polar orthorhombic (Pca21) ZrO2 with uncompensated vacancies on 1.56% of the O sites (stress-free, Zr32O63 cell, single domain, axis 1 the long one and 3 along the polarization as counted from fluorite) was studied in HSE06 (remark: not checked against measurements), where its piezoelectric constant e33 equals -1.56 C/m², its piezoelectric constant e31 equals -1.89 C/m², its piezoelectric constant e32 equals -1.77 C/m², its piezoelectric constant e15 equals -0.30 C/m² and its piezoelectric constant e24 equals 0.64 C/m².
Zn-Ti co-doped wurtzite AlN with 8.33% Zn and 8.33% Ti on the cation sites ((0001) film, -2% epitaxial strain, one Al$_{40}$Zn$_4$Ti$_4$N$_{48}$ SQS supercell, single-domain state) was studied in r²SCAN+rVV10 (remark: not checked against measurements), where its piezoelectric constant e33 equals 1.29 C/m², its piezoelectric constant e31 equals -0.71 C/m², its piezoelectric constant e15 equals -0.40 C/m² and its piezoelectric constant e31,f of a clamped film equals -1.11 C/m².